Computed values

CaTl₂I₄ (C2/m, No. 12) / DD-PBE0 / theoretical min. direct gap 4.029 eV
InGaPAs (R3m, No. 160), (0001) biaxial strain, ε∥ = -4.5%, ε⊥ = 0 / DFT (r2SCAN) / theoretical min. direct gap 0.729 eV
InAlPAs (P3m1), -3% uniaxial strain along [1-100] / hybrid DFT (HSE06) / theoretical min. direct gap 1.962 eV
Y₃CuSnSe₇ (P6₃, No. 173), fixed La₃CuSnSe₇ cell / TASK / theoretical min. direct gap 1.923 eV